DFT results

At the SevenNet-l3i5 (machine-learned potential) level, Pd2Au8InSn (P-1) shows an enthalpy of formation of -0.15 eV per atom.
According to DFT-HSE06, Hf2SiO (P6_3/mmc, no. 194) has a calculated bandgap energy of 0.00 eV.